Simulation summary

When a nickel adatom on rhodium (110) is calculated with transition-state theory on PBEsol (remark: the same calculation in r2SCAN+rVV10 missed its lab check on barriers; a lower route may have been missed; the prefactor is assumed, and may be tenfold off), the exchange frequency per pathway with a surface atom at 25 °C is 4.5e-05 s⁻¹, the exchange frequency per pathway with a surface atom at 100 °C is 0.10 s⁻¹, the exchange frequency per pathway with a surface atom at 250 °C is 660 s⁻¹ and the exchange frequency per pathway with a surface atom at 400 °C is 86000 s⁻¹.
When one adsorbed Pt atom on a (110)-oriented Cu substrate compressed by 3% along both in-plane directions is calculated with transition-state theory on r²SCAN+rVV10 (remark: not checked against measurements; the adatom is metastable, as it's lower once it enters or rearranges the surface; the prefactor is assumed, and may be tenfold off), the exchange frequency per pathway with a surface atom at 25 °C is 2.9e+09 s⁻¹, the exchange frequency per pathway with a surface atom at 100 °C is 1.1e+10 s⁻¹ and the exchange frequency per pathway with a surface atom at 250 °C is 4.7e+10 s⁻¹.
When a titanium adatom on silver (100) is calculated with transition-state theory on RPBE with r²SCAN+rVV10's prefactor (remark: the same calculation in r2SCAN+rVV10 missed its lab check on barriers; the prefactor is assumed, and may be tenfold off), the exchange frequency per pathway with a surface atom at 25 °C is 2.7e+07 s⁻¹, the exchange frequency per pathway with a surface atom at 100 °C is 3e+08 s⁻¹, the exchange frequency per pathway with a surface atom at 250 °C is 4.9e+09 s⁻¹ and the exchange frequency per pathway with a surface atom at 400 °C is 2.3e+10 s⁻¹.